First-principles data

G0W0@ωB97X-D3(BJ)//ωB97X-D3(BJ) predicts that gaseous SiHEt2 (name: diethylhydridosilicon) (remark: not checked against measurements) has a binding energy of occupied level 13 (counted from the highest, with levels of like energy grouped) of 20.5 eV and a binding energy of occupied level 14 (counted from the highest, with levels of like energy grouped) of 24.2 eV.
r²SCAN on HSE06 geometries predicts that a S_C center in carbon (space group Fd-3m, cubic) (charge -1, spin 1/2, about C2v symmetry, nucleus: C with 4 C at 1.53 to 1.56 Å, 3.07 Å from the atom with the most spin, mean of 4 alike) (remark: probably depends on the cell's size; in a test radical the isotropic part was over 25% off the all-electron value) has an isotropic ¹³C hyperfine coupling a of 24.4 MHz and an axial ¹³C hyperfine coupling b (A∥ = a + 2b) of 0.80 MHz.
PBEsol ΔSCF on r²SCAN+rVV10 geometries predicts that a C atom (bonded to 3 H and C; one of 2 alike) of intact adsorbed SiH3(NEt2) on Cu(111) (clean surface) (surface concentration Γ = 1.14 nm⁻²) (remark: its lab check passed, but had no case like this; the hole is probably overscreened in this small cell) has a core-level C 1s binding energy (from the Fermi level, calibrated to one measured line) of 284.78 eV.
PBEsol on r²SCAN+rVV10 geometries gives a zero-bias junction of w-Al0.86B0.14N(0001) with N-terminated VN(111) on both sides (8-cation-layer film, minority cations ordered in zigzag chains, rocksalt VN electrodes strained to the film lattice, monodomain) (remark: the same calculation in r2SCAN+rVV10 missed its lab check; an electrode reconstructed; an interface reacted; sensitive to spin; includes any change in the interface's bonding) a change in the electron barrier on polarization switching (pointing away from the electrode minus toward it) of 0.19 eV.